- gallium zinc oxide (amorphous, 1 Ga per 2 Zn), Ga atom (bonded to 4 O; 3.89 Å from the defect) at an O vacancy (charge +2; the missing O was bonded to 1 Ga and 3 Zn; nearest metals Zn at 2.3 Å, Zn at 2.8 Å, Zn at 3.3 Å, Zn at 3.3 Å and Zn at 3.6 Å): r²SCAN (remark: such values missed their lab check; a learned potential made the glass; includes a lasting rearrangement of the glass) quadrupole coupling C_Q of ⁷¹Ga 17.9 MHz, field-gradient asymmetry η 0.67
- amorphous In-Ga oxide (In:Ga = 1:2), Ga atom (bonded to 4 O; 3.73 Å from the defect) at interstitial H (charge -1; as H on metal; nearest metals Ga at 1.6 Å, Ga at 2.0 Å, Ga at 2.9 Å, Ga at 3.0 Å and In at 3.1 Å): r²SCAN (remark: such values missed their lab check; a learned potential made the glass; usually not the lowest form at this charge) quadrupole coupling C_Q of ⁷¹Ga -17.4 MHz, field-gradient asymmetry η 0.72
- amorphous Ga-Zn oxide (Ga:Zn = 2:1), Ga atom (bonded to 4 O; 3.78 Å from the defect) at an O vacancy (charge +2; the missing O was bonded to 2 Ga and 1 Zn; nearest metals Ga at 2.1 Å, Zn at 2.1 Å, Ga at 2.5 Å, Zn at 2.8 Å and Ga at 3.1 Å): r²SCAN (remark: such values missed their lab check; a learned potential made the glass; includes a lasting rearrangement of the glass) quadrupole coupling C_Q of ⁷¹Ga 10.0 MHz, field-gradient asymmetry η 0.51
- indium gallium oxide (amorphous, 1 In per 5 Ga), Ga atom (bonded to 4 O; 2.38 Å from the defect) at an O vacancy (charge +2; the missing O was bonded to 3 Ga; nearest metals Ga at 2.1 Å, Ga at 2.4 Å, Ga at 3.0 Å, Ga at 3.1 Å and Ga at 3.6 Å): LAK on r2SCAN geometries (remark: such values missed their lab check; a learned potential made the glass; includes a lasting rearrangement of the glass) quadrupole coupling C_Q of ⁷¹Ga -23.1 MHz
- gallium zinc oxide (amorphous, 5 Ga per 1 Zn), Ga atom (bonded to 6 O at 1.89 to 2.19 Å) (the higher in coupling of 2 such), defect-free, melt-quenched sample 6: r2SCAN with semicore states (remark: such values missed their lab check; a learned potential made the glass) quadrupole coupling C_Q of ⁷¹Ga 26.7 MHz
- amorphous In-Ga-Zn-O (In:Ga:Zn = 2:3:1), Ga atom (bonded to 4 O; 3.42 Å from the defect) at an O vacancy with one H 3.4 Å away (charge -1; as H on metal; the missing O was bonded to 2 In, 1 Ga and 1 Zn; the metals nearest to the vacant site are In at 1.5 Å, In at 1.8 Å, In at 2.6 Å, In at 2.8 Å and Ga at 3.4 Å): r²SCAN (remark: such values missed their lab check; a learned potential made the glass; metals trap two of the electrons, and in HSE06 such forms are almost never as stable as charge +1; the sign means little, as η is near 1) quadrupole coupling C_Q of ⁷¹Ga -14.8 MHz, field-gradient asymmetry η 0.93
- amorphous In-Ga-Zn-O (In:Ga:Zn = 1:4:1), Ga atom (neighbours O at 1.90, 1.95, 1.95 and 2.04 Å; H at 1.70 Å; nearest metal Zn at 2.84 Å; 1.7 Å from the defect) at an O vacancy holding one H (charge +1; as H on metal; the missing O was bonded to 1 In, 1 Ga and 1 Zn; nearest metals Ga at 2.1 Å, Zn at 2.1 Å, In at 2.7 Å, Ga at 2.7 Å and Zn at 3.1 Å): r²SCAN (remark: such values missed their lab check; a learned potential made the glass) quadrupole coupling C_Q of ⁷¹Ga 12.8 MHz, field-gradient asymmetry η 0.86
- indium gallium oxide (amorphous, 1 In per 1 Ga), Ga atom (bonded to 5 O; 2.60 Å from the defect) at an O vacancy holding two H (charge +2; as one H on metal and a hydroxyl; the missing O was bonded to 3 Ga; nearest metals Ga at 1.9 Å, Ga at 2.0 Å, Ga at 2.4 Å, In at 3.3 Å and Ga at 3.3 Å): HSE06 on r2SCAN geometries (remark: such values missed their lab check; a learned potential made the glass) quadrupole coupling C_Q of ⁷¹Ga 18.3 MHz